{"formula": "Mg₃Y₃AuCu₂(10-10) slab", "sg": "#189", "case": "6.4 Å thick film", "xc": "r2SCAN", "work function Φ [eV]": 2.97}
{"formula": "Ca₂Pt₇GaSi₃", "sg": "#119", "case": "neutral Pt vacancy (VPt) (site 2 of 4), vs. pure elements, 26 atoms/cell", "xc": "PET-MAD-S 1.6 (machine-learned potential)", "ΔEf [eV]": 2.57}